Calculated properties

With optB88-vdW//r2SCAN+rVV10, we obtain for bis(ethylcyclopentadienyl)ruthenium adsorbed on a full inhibitor layer of aniline (bound by aniline + OH* → C6H6N* + H2O; 4.3 per nm²), less one molecule per cell, on amorphous InGaZnO4 with 6.9 OH per 100 Å² of surface (1.16 nm² periodic slab model) (remark: not checked against measurements; crowded by its periodic images; one patch of a glass that a learned potential made; the slab has a lower form) a molecular adsorption energy (negative if bound) of -1.22 eV.
With rev-vdW-DF2//r2SCAN+rVV10, we obtain for MoCl5 adsorbed on a full inhibitor layer of (dimethylamino)trimethylsilane (bound by SiMe3(NMe2) → SiC5H14N* + H*; 2.7 per nm²), less one molecule per cell, on pristine Si–Co–Si trilayer-terminated CoSi2(111) (1.10 nm² periodic slab model) (remark: not checked against measurements; the adsorbed precursor is ionized, so this holds only at about one per cell) a molecular adsorption energy (negative if bound) of -1.25 eV.
Calculations on H2 adsorbed on product state of O-H* + RuCpEt(CO)2 → O-Ru(C5H5)(CO)2* + C2H6 on amorphous Ta2O5 with 4.7 OH per nm² (1.27 nm² periodic slab model) with ωB97M-V//r2SCAN+rVV10 (remark: not checked against measurements; one patch of a glass that a learned potential made; the slab has a lower form) yield a molecular adsorption energy (negative if bound) of -0.10 eV.
With optB88-vdW//r2SCAN+rVV10, we obtain for MoCl5 adsorbed on amorphous HfO2 with 6.7 F per nm² (1.19 nm² cell) (remark: not checked against measurements; one patch of a glass that a learned potential made; the slab has a lower form) a molecular adsorption energy (negative if bound) of -1.62 eV.
With rev-vdW-DF2//r2SCAN+rVV10, we obtain for bis(acetylacetonato)dioxomolybdenum adsorbed on clean distorted cubic-phase TaN(100) (1.54 nm² periodic slab model) (remark: not checked against measurements; a structure isn't fully relaxed; crowded by its periodic images; its electronic state is in doubt; the adsorbed molecule has a nearly broken bond; the ideal slab's distortion is peculiar to this cell) a molecular adsorption energy (negative if bound) of -7.12 eV.
With r2SCAN+rVV10, we obtain for (2,4-dimethylpentadienyl)(ethylcyclopentadienyl)ruthenium adsorbed on a full inhibitor layer of acetic acid (bound by AcOH → C2H3O2* + ½ H2; 6.7 per nm²) on clean Cu(111) (1.48 nm² periodic slab model) (remark: not checked against measurements) a molecular adsorption energy (negative if bound) of -0.44 eV.
Calculations on H2 adsorbed on AlN(0001), with NH2 on three in four of the top Al atoms and NH3 on the rest, carrying the product of N-H* + Ru(EtCp)(NC4H4) → N-Ru(EtCp)* + pyrrole (1.00 nm² periodic slab model) with HSE06-D3(BJ)//r2SCAN+rVV10 (remark: not checked against measurements; the polar slab has an unscreened field; the precursor's own reaction is doubtful) yield a molecular adsorption energy (negative if bound) of -0.09 eV.
Calculations on H2 adsorbed on hydroxylated monoclinic ZrO2(-111), with 4.5 bridging OH per nm², carrying the product of Mo(PhEt)2 → Mo(PhEt)* + PhEt (1.33 nm² periodic slab model) with HSE06-D3(BJ)//r2SCAN+rVV10 (remark: not checked against measurements; the precursor's own reaction is doubtful) yield a molecular adsorption energy (negative if bound) of -0.22 eV.
Calculations on H2 adsorbed on a full inhibitor layer of butanoic acid (bound by nPrCOOH + OH* → C4H7O2* + H2O; 0.7 per nm²) on methylated a-SiO2 (SiOCH model) with 2.8 Si-CH3 and 1.4 OH per nm² (1.45 nm² periodic slab model) with HSE06-D3(BJ)//r2SCAN+rVV10 (remark: r2SCAN+rVV10 missed its lab check on layers' densities and losses; one patch of a glass that a learned potential made; the slab may have a lower form) yield a molecular adsorption energy (negative if bound) of -0.12 eV.
With r2SCAN+rVV10, we obtain for tris(cyclopentadienyl)lanthanum adsorbed on a full inhibitor layer of aniline (bound by aniline → C6H6N* + ½ H2; 4.5 per nm²) on bare (100) face of TiN (1.78 nm² periodic slab model) (remark: not checked against measurements; its electronic state is in doubt) a molecular adsorption energy (negative if bound) of -0.82 eV.
Calculations on WF6 adsorbed on a full inhibitor layer of aniline (bound by aniline → C6H6N* + ½ H2; 2.7 per nm²), less one molecule per cell, on clean W(110) (1.48 nm² periodic slab model) with r2SCAN+rVV10 (remark: not checked against measurements) yield a molecular adsorption energy (negative if bound) of -3.43 eV.
With optB88-vdW//r2SCAN+rVV10, we obtain for tricarbonyl(trimethylenemethane)ruthenium adsorbed on a full inhibitor layer of benzenethiol (bound by PhSH → C6H5S* + ½ H2; 1.9 per nm²) on bare Ru(0001) (1.57 nm² cell) (remark: not checked against measurements) a molecular adsorption energy (negative if bound) of -0.69 eV.
With HSE06-D3(BJ)//r2SCAN+rVV10, we obtain for H2 adsorbed on amorphous MoO3 with 4.1 OH per nm² (a model of molybdenum's native oxide), carrying the product of O-H* + Ru(EtCp)(dmpd) → O-Ru(EtCp)* + Hdmpd (1.46 nm² periodic slab model) (remark: not checked against measurements; one patch of a glass that a learned potential made; the precursor's own reaction is doubtful) a molecular adsorption energy (negative if bound) of -0.12 eV.
Calculations on tetrakis(dimethylamido)hafnium adsorbed on a full inhibitor layer of (dimethylamino)trimethylsilane (bound by SiMe3(NMe2) → SiC5H14N* + ½ H2; 1.9 per nm²) on clean Ir(111) (1.59 nm² periodic slab model) with r2SCAN+rVV10 (remark: not checked against measurements) yield a molecular adsorption energy (negative if bound) of -0.89 eV.
With optB88-vdW//r2SCAN+rVV10, we obtain for tetrakis(dimethylamido)hafnium adsorbed on a full inhibitor layer of butanal (bound by butanal → C4H7O* + ½ H2; 6.1 per nm²), less one molecule per cell, on bare Co(0001) (1.47 nm² cell) (remark: not checked against measurements; the reference layer relaxed to a lower form) a molecular adsorption energy (negative if bound) of -0.85 eV.
With r2SCAN+rVV10, we obtain for H2 adsorbed on product state of O-H* + RuCpEt(CO)2 → O-Ru(C5H5)(CO)2* + C2H6 on amorphous TiO2 with 4.1 OH per nm² (1.46 nm² periodic slab model) (remark: not checked against measurements; one patch of a glass that a learned potential made) a molecular adsorption energy (negative if bound) of -0.09 eV.
With optB88-vdW//r2SCAN+rVV10, we obtain for WF6 adsorbed on a full inhibitor layer of (dimethylamino)trimethylsilane (bound by SiMe3(NMe2) + H* → SiC3H9* + C2H7N; 2.7 per nm²) on amorphous Al2O3 with 7.2 OH per 100 Å² of surface (1.11 nm² periodic slab model) (remark: not checked against measurements; one patch of a glass that a learned potential made; the slab has a lower form) a molecular adsorption energy (negative if bound) of -0.52 eV.
Calculations on SiCl4 adsorbed on Si0.5Ge0.5(100)-(2×1), with one H on each dimer atom (1.22 nm² cell) with ωB97M-V//r2SCAN+rVV10 (remark: not checked against measurements; one random arrangement of the alloy) yield a molecular adsorption energy (negative if bound) of -0.43 eV.
Calculations on tetrakis(dimethylamido)hafnium adsorbed on bare β-Mo2N(001) (1.44 nm² periodic slab model) with r2SCAN+rVV10 (remark: not checked against measurements; r2SCAN+rVV10's magnetism here may be an artefact; the slab has a lower form) yield a molecular adsorption energy (negative if bound) of -4.12 eV.
Calculations on H2O adsorbed on a full inhibitor layer of ethanol (bound by EtOH + OH* → C2H5O* + H2O; 3.4 per nm²) on amorphous WO3 with 4.1 OH/nm² (model of the native oxide on W) (1.46 nm² periodic slab model) with rev-vdW-DF2//r2SCAN+rVV10 (remark: r2SCAN+rVV10 missed its lab check on layers' densities and losses; one patch of a glass that a learned potential made) yield a molecular adsorption energy (negative if bound) of -0.51 eV.
With optB88-vdW//r2SCAN+rVV10, we obtain for MoCl5 adsorbed on a full inhibitor layer of aniline (bound by aniline + OH* → C6H6N* + H2O; 4.9 per nm²), less one molecule per cell, on hydroxyl-covered wurtzite ZnO(0001) (bridging OH coverage 5.6 nm⁻²) (1.44 nm² periodic slab model) (remark: not checked against measurements; the adsorbed precursor is ionized, so this holds only at about one per cell; the polar slab has an unscreened field) a molecular adsorption energy (negative if bound) of -1.11 eV.
With r2SCAN+rVV10, we obtain for bis(cyclopentadienyl)dihydridomolybdenum adsorbed on a full inhibitor layer of acetic acid (bound by AcOH → C2H3O* + O* + ½ H2; 3.9 per nm²) on bare Mo(110) (1.54 nm² cell) (remark: not checked against measurements) a molecular adsorption energy (negative if bound) of -0.84 eV.
With r2SCAN+rVV10, we obtain for tricarbonyl(trimethylenemethane)ruthenium adsorbed on a full inhibitor layer of (dimethylamino)trimethylsilane (bound by SiMe3(NMe2) → SiC5H14N* + ½ H2; 2.0 per nm²) on bare Rh(111) (0.99 nm² cell) (remark: not checked against measurements; r2SCAN+rVV10's magnetism here may be an artefact) a molecular adsorption energy (negative if bound) of -0.80 eV.
Calculations on Mo(CO)6 adsorbed on hydroxylated rutile SnO2(110) (4.7 terminal and 4.7 bridging OH per nm²) (1.29 nm² periodic slab model) with HSE06-D3(BJ)//r2SCAN+rVV10 (remark: not checked against measurements; sensitive to the slab's thickness) yield a molecular adsorption energy (negative if bound) of -0.52 eV.